## dissociation of adsorbed MoF6 into MoF5* and F* on Si-terminated MoSi2(112) (tetragonal phase) bearing 3.2 N(CH3)2 per nm², periodic surface cell of 1.24 square nanometres
optB88-vdW//rev-vdW-DF2 results
remark: the same calculation in rev-vdW-DF2 missed its lab check on clean surfaces' barriers; any barrier to entering the layer is left out; the saddle is mainly another motion than the bond's breaking
transition-state energy referenced to the vapour-phase reactant: -2.34 eV